[HSE06] MgBeZn2Te4 (No. 156), (11-20) surface, d_slab = 8.5 Å: electron affinity = 2.77 eV
[r2SCAN+rVV10] KAgC2 (No. 123), (1 1 0) surface, d_slab = 9.0 Å: electron affinity = 2.67 eV
[HSE06] In2Al2AsSb3 (No. 1), (0 1 0) surface, d_slab = 11.0 Å: electron affinity = 3.99 eV
[optB88-vdW] Cs4ZnAs2 (No. 166), (11-20) surface, d_slab = 12.3 Å: electron affinity = 1.31 eV